| crystal | symmetry | case | functional | result |
|---|---|---|---|---|
| WVSe2Te2 | P3m1 | on the lattice of WMoSe2Te2 | r2SCAN meta-GGA | total magnetic moment per atom 0.16 μB per atom |
| Si7C | P-43m | +3% uniaxial strain along [001] | Tersoff (force field) | average volume per atom 17.1 Å³ per atom |